Simulation summary

PBEsol+D3 gives indium monotelluride (P63/mmc, hexagonal) (remark: doubtful: the gap is so narrow that the bands may be inverted) a directionally averaged hole effective mass (harmonic mean) of 0.080 m0. When InTe (tetragonal, I4/mcm) is measured, the hole mass is 0.26 m_e.
DFT (LDA) gives Mg4ScNbO8 (I-4, tetragonal) (remark: doubtful) a directionally averaged hole effective mass (harmonic mean) of 5.464 m0.